Calculated properties

crystal & case & method & remark & mean bond distance around Gd [Å] & smallest nearest-neighbor distance around Gd [Å] & Gd effective coordination number & maximum deviation of gadolinium from its ideal crystallographic position [Å] & mean bond distance around Sc [Å] & smallest nearest-neighbor distance around Sc [Å] \\
\hline
perovskite compound GdScO$_3$ & (111)-oriented film under +2% biaxial strain, space group P21/c & r2SCAN+rVV10 & not checked against measurements & 2.358 & 2.256 & 5.9 & 0.36 & 2.103 & 2.074 \\